{"compound": "MnFe2In3", "space_group": "P4/mmm", "method": "HSE06 hybrid DFT", "remark": "not the ground state; doubtful: it includes the strain energy of another functional's geometry", "formation energy [eV per atom]": 0.2}
{"compound": "MnFe3Co2Ni2", "space_group": "Amm2, No. 38", "method": "DFT (PBEsol)", "remark": "doubtful", "formation energy [eV per atom]": 0.0}
{"compound": "La3CoO", "space_group": "Pm-3m, No. 221", "method": "r2SCAN meta-GGA", "formation energy [eV per atom]": -1.1}
{"compound": "TlCaSbCl6", "space_group": "P312", "method": "HSE06 hybrid DFT", "formation energy [eV per atom]": -1.5}
{"compound": "CsRb2RhO4", "space_group": "I-4m2, No. 119", "method": "SevenNet-0 (machine-learned potential)", "formation energy [eV per atom]": -1.1}
{"compound": "SrAg2Te2", "space_group": "C2/c, No. 15", "method": "MACE-MPA-0 (machine-learned potential)", "formation energy [eV per atom]": -0.7}
{"compound": "CuSO4", "space_group": "C2/c", "experiment": "CuSO4 (Pnma): formation enthalpy -771.4 kJ/mol, or -1.333 eV/atom (298 K)", "method": "WC", "remark": "doubtful: it includes the strain energy of another functional's geometry", "formation energy [eV per atom]": -1.1}
{"compound": "Cs3Ag3P2", "space_group": "R-3m, No. 166", "method": "r2SCAN meta-GGA", "formation energy [eV per atom]": -0.4}
{"compound": "TlCoF6", "space_group": "R-3", "method": "BEEF-vdW", "remark": "doubtful: it includes the strain energy of another functional's geometry", "formation energy [eV per atom]": -1.8}
{"compound": "TiVMoGa4", "space_group": "I-4m2, No. 119", "method": "DFT (PBEsol)", "formation energy [eV per atom]": -0.3}
{"compound": "B6NSb5", "space_group": "Pmm2, No. 25", "method": "r2SCAN meta-GGA", "formation energy [eV per atom]": 0.5}
{"compound": "Mg2NiSe4", "space_group": "Imma", "method": "r2SCAN meta-GGA", "formation energy [eV per atom]": -0.8}